Computed values

At the rVV10 level, a neutral S-site vacancy (site 1 of 6) in HfTiSnS6 (space group #156) (36-atom supercell, elemental reference states) shows an energy of formation of 1.8 eV. At the MACE-MPA-0 (machine-learned potential) level, a neutral Ge-site vacancy (next to 1 Ir and 5 Pt) in IrPt3Ge4 (space group #6) (32-atom supercell, elemental reference states) shows an energy of formation of 1.6 eV. According to r²SCAN, a neutral native O interstitial in Ba2TiNbO6 (space group #123) (30-atom supercell, elemental reference states) (remark: doubtful: two programs disagree under PBEsol) has an energy of formation of -0.5 eV. At the vdW-DF-C09 level, a neutral Ta-site vacancy in TaWS2Se2 (space group #156) (24-atom supercell, elemental reference states) (remark: doubtful: it includes the strain energy of another functional's geometry) shows an energy of formation of 4.2 eV.